Simulation summary

SevenNet-0 (machine-learned potential) predicts that YAuInGa4 [P4/mmm] has a lowest ω_opt(Γ) (< 0 if imaginary) of 23.74 cm-1.
DFT (r2SCAN) predicts that Rb₃AsO₄ [P6₃] has a lowest ω_opt(Γ) (< 0 if imaginary) of 38.35 cm-1, a ⟨ε∞⟩ of 2.131, a zero-frequency electronic refractive index (directional average) of 1.460 and a ne − no of 0.012.
DFT (r2SCAN) gives SnGeSi [P3m1] ((0001) biaxial strain, ε∥ = +2%, ε⊥ = 0) a lowest ω_opt(Γ) (< 0 if imaginary) of 49.10 cm-1.
r2SCAN+D3(BJ) gives LaFClI [R3m] (+1.5% biaxial strain in the (0001) plane) a lowest ω_opt(Γ) (< 0 if imaginary) of 77.83 cm-1.
hybrid DFT (HSE06) gives Hf₂CaSrO₆ [Imm2] (remark: doubtful: two programs disagree under PBEsol) a lowest ω_opt(Γ) (< 0 if imaginary) of 43.09 cm-1.
PET-MAD-S 1.6 (machine-learned potential) predicts that Cu₂STe [I-42d] has a lowest ω_opt(Γ) (< 0 if imaginary) of 68.57 cm-1.
hybrid DFT (HSE06) predicts that InZrHf₂ [P4/mmm] has a lowest ω_opt(Γ) (< 0 if imaginary) of 81.95 cm-1.
DFT (PBEsol) gives Sc₂MgGeO₆ [P-3m1] ((0001) in-plane biaxial strain of +1.6%) a lowest ω_opt(Γ) (< 0 if imaginary) of 69.02 cm-1.